First-principles data

At the r2SCAN+U+rVV10 level, Mn2Sb3O5I3 in P-1 shows an average QTAIM atomic volume of Mn of 11.5 Å³, an average QTAIM atomic volume of Sb of 22.0 Å³, an average QTAIM atomic volume of O of 13.7 Å³ and an average QTAIM atomic volume of I of 46.3 Å³.
At the r2SCAN+rVV10 level, LiTlCeBr6 in P-31c shows an average QTAIM atomic volume of Li of 3.9 Å³, an average QTAIM atomic volume of Tl of 31.8 Å³, an average QTAIM atomic volume of Ce of 18.9 Å³ and an average QTAIM atomic volume of Br of 40.5 Å³.
At the r2SCAN level, Hf3Fe2Rh in P4/mmm shows an average QTAIM atomic volume of Hf of 13.8 Å³, an average QTAIM atomic volume of Fe of 17.2 Å³ and an average QTAIM atomic volume of Rh of 20.8 Å³.
According to r2SCAN+rVV10, Ta3WS8 in Imm2 has an average QTAIM atomic volume of Ta of 12.4 Å³, an average QTAIM atomic volume of W of 13.5 Å³ and an average QTAIM atomic volume of S of 22.3 Å³.